Calculated properties

DFT (r2SCAN) predicts that RbCuCl3 (C2/c) has a G of 7.5 GPa, an E of 19.3 GPa, a ν of 0.29, a calculated density of 3.27 g/cm³, a hydrostatic bulk modulus of 15.4 GPa and a universal anisotropy index A^U of 1.6.